HSE06 gives Sn_Ga in tetragonal GaAlSb2 in P-4m2 (an ordered alloy) (remark: this method missed its lab check) a most positive stable charge of 1 e and a lowest stable charge state of 0.00 e. ωB97X-D3(BJ) gives the gas-phase silylation NiCp(NO) + SiH4 → Ni(SiH3)(NO) + CpH (remark: spin-contaminated) a S(products) − S(reactants) at 298 K and 1 bar of 67.8 J/(mol K) and a zero-point energy correction to the reaction enthalpy of 1.4 kJ/mol. HISS gives Ta on In's site in zinc-blende InP in F-43m (net spin 1 μB at charge +1 and 2 μB at charge 0) (remark: such barriers missed their lab check, and real ones can be far lower) a classical electron-capture energy barrier from the crossing of the configuration-coordinate curves, initial charge +1 of 0.56 eV, an electron capture barrier from Marcus theory (initial charge state +1) of 0.53 eV and a Marcus-theory energy barrier to hole capture, initial charge 0 of 1.38 eV. HSE06 predicts that Ir_In in c-In2O3 (on the In site with 6 O neighbours at a mean 2.18 Å, net spin 3 μB at charge +3 and 2 μB at charge +2) (remark: from an extrapolated curve; such barriers missed their lab check, and real ones can be far lower) has a classical electron-capture energy barrier from the crossing of the configuration-coordinate curves, initial charge +3 of 1.11 eV. harmonic transition-state theory on optB88-vdW//rev-vdW-DF2 gives the reaction SiH2I2* → SiHI2* + H* on Si-terminated PtSi(011) (axes b < a < c) precovered with 5.1 F per nm² (1.58 nm² cell) (remark: the same calculation in rev-vdW-DF2 missed its lab check on clean surfaces' barriers; any barrier to entering the layer is left out) a decadic logarithm of the reactive sticking coefficient at 300 °C in the absence of blocking by the layer of -4.3. HSE06 at r²SCAN's lattice predicts that substitutional fluorine on the carbon site neighboring substitutional vanadium on the silicon site in 4H-SiC in P63mc (4H polytype, charge -1, Cs symmetry, atom: the defect's F, with 1 Si and 1 V as neighbours) has a highest single-atom vibrational wavenumber with all other atoms frozen of 731 cm-1. ωB97M-V//ωB97X-D3(BJ) predicts that the gas-phase dissociation NbCl5(NMe3)⁻ → NbCl5⁻ + NMe3 (remark: not checked against measurements) has an E_diss at 0 K of 0.71 eV. PBEsol gives Mn substituting for Si at the coincidence interface of C54 TiSi2(001) with Ti-terminated TiN(111) (one solute atom per 1.38 nm², matched at 7:19 surface cells, rotated by 4.2°, TiN strained by -3.1% and -3.6%, with a the shortest axis and c the longest) (remark: the same calculation in r2SCAN missed its lab check; an idealized interface, with no sites tried inside the TiN; may depend strongly on the coverage; the host has moments that may be an artifact; the interface was relaxed in a higher electronic state; the conductor would break within itself first) a Rice-Wang strengthening energy per solute atom (positive = strengthening, negative = embrittling), solute remaining on the TiSi2 surface of 0.18 eV.